First-principles data

Within r²SCAN on r²SCAN+rVV10 geometries, a C atom (in CH3AlClO3; bonded to 2 H, O and Al) of the adsorbed product of the step O-AlMeCl* + O3 → O-AlCl(CH2-OOOH)* (earlier: AlMe2Cl monomer binds at O-H and loses Me as CH4) on α-cristobalite SiO2(101) with 4.9 single silanols per nm² (coverage 0.61 per nm²) (remark: the product may have lower forms) is found to have a Bader charge on C in the ground state of -0.21 e, an atoms-in-molecules (AIM) charge on C with the core vacancy present and its charge counted of -0.82 e and a screening electrons gained by the adsorbate with the core hole (Bader count, which overstates charge transfer) of 0.11.